crystal & space group & system & theory & remark & result \\
\hline
Mo2C & Pbcn & ζ-Fe2N-type structure, axes a < c < b, in tension along [001], other stresses relaxed & r²SCAN & not checked against measurements; approximate; only a few wavevectors were tested & σ_true at first loss of stability (by phonon softening) 34.6 GPa; tensile engineering strain at first instability 14.2 % \\
Ag & Fm-3m & in shear on (110) along [001], other stresses relaxed & r²SCAN & not checked against measurements; approximate; only a few wavevectors were tested & ideal strength (true stress, limited by elastic instability) 5.51 GPa; engineering shear strain at which the crystal first becomes unstable 14.2 % \\
Rh-Al compound RhAl & Pm-3m & stretched along [100], otherwise unconstrained & r²SCAN & not checked against measurements; approximate; only a few wavevectors were tested & σ_true at first loss of stability (by phonon softening) 27.8 GPa; tensile engineering strain at first instability 26.5 % \\
BaZrO3 (barium zirconium oxide) & Pm-3m & cubic perovskite structure, stretched along [100] with the remaining stresses relaxed to zero & r²SCAN & not checked against measurements; approximate; only a few wavevectors were tested & σ_true at first loss of stability (by phonon softening) 7.25 GPa; tensile engineering strain at first instability 3.0 % \\
ZnO (zinc oxide) & P63mc & WZ, [2-1-10] compression, other σij = 0 & r²SCAN & not checked against measurements; approximate; only a few wavevectors were tested & ideal strength (true stress, limited by elastic instability) 21.7 GPa; compressive engineering strain at first instability 13.8 % \\
Nb-Al compound NbAl3 & I4/mmm & D0_22, constant P = 8 GPa, tension ∥ [001], other stress components relaxed, stress and strain relative to the hydrostatically compressed cell & r²SCAN & not checked against measurements; approximate; only a few wavevectors were tested & σ_true at first loss of stability (by phonon softening) 37.2 GPa; tensile engineering strain at first instability 17.5 % \\